Calculated properties

At the DFT-r2SCAN level, cesium nickel uranium sulfide (Cs₂Ni₂US₄) (space group C2/m) shows a D(E_F) of 0.45 per eV per atom.

At the r²SCAN+rVV10 level, La₃AsN (space group C2/m) shows a bulk modulus K of 52 GPa.